Calculated properties

* Zr4N2TeSe (P-6m2): HISS cell volume per atom 16.5 Å³ per atom
* LaSc5O9 (Cm, No. 8), -2.4% uniaxial strain along [010]: DFT-r2SCAN lowest zone-center optical phonon frequency (negative if imaginary) 99.01 cm-1, direction-averaged optical dielectric constant 4.626, directionally averaged long-wavelength refractive index 2.151
* BaSiO3 (Pm-3m), on the lattice of SrSiO3: optPBE-vdW (remark: without LO-TO splitting) top zone-centre optical mode 585 cm-1
* Al4N2PAs (R3m, No. 160): DFT (LDA) (remark: doubtful: it includes the strain energy of another functional's geometry) heat of formation -0.81 eV per atom
* LaGaSe2 (Pmn2_1, No. 31): TM theoretical bandgap energy 1.66 eV
* Ga2Al2In3P7 (Imm2, No. 44): DFT (LDA) (remark: doubtful: it includes the strain energy of another functional's geometry) enthalpy of mixing ΔH_mix from the Imm2 end members Ga2Al5P7 and Ga2In5P7 0.661 meV/atom
* RbMgAsCl6 (P312): BEEF-vdW cell volume per atom 30.8 Å³ per atom
* WRh4 (I4/mmm, No. 139): MACE-MPA-0 (machine-learned potential) C44 172.2 GPa, Poisson's ratio (Voigt–Reuss–Hill average) 0.276, polycrystalline longitudinal elastic wave velocity vl 5.834 km/s, S-wave velocity of the polycrystalline material 3.248 km/s, θD^el 441.2 K
* NaO2Cl (C2/c, No. 15), -0.5% uniaxial strain along [001]: DFT-r2SCAN static dielectric constant ε0 4.5
* Mg2CdZnSe2S2 (C2, No. 5): DFT-PBEsol cell volume per atom 23.8 Å³ per atom
* MgRuSn (Pmmm): PET-OMat-S (machine-learned potential) (remark: without LO-TO splitting) top zone-centre optical mode 292 cm-1
* Zr6CuSn (Pm-3, No. 200): DFT-PBEsol bulk modulus 111 GPa
* corundum vanadium trioxide, -3% biaxial strain in the (10-10) plane: optB88-vdW+U net magnetic moment μ 0.80 μ_B/atom
* Sn2Ge2S2TeSe (Pm, No. 6): r2SCAN+rVV10 Se–neighbour distance averaged over the 3 closest atoms 2.575 Å, Te–neighbour distance averaged over the 3 closest atoms 2.743 Å
* BaSr3Mg2Sb3As (Cm, No. 8): DFT-r2SCAN D_calc 4.316 g/cm3, ⟨dNN⟩ 2.994 Å, lattice parameter along the a axis 17.44 Å, lattice constant b 4.689 Å, unit cell dimension c 8.366 Å, interaxial angle β in the conventional cell 90.18 deg
* TiPt4Al (Cmmm): DFT-PBEsol (remark: without LO-TO splitting) top zone-centre optical mode 361 cm-1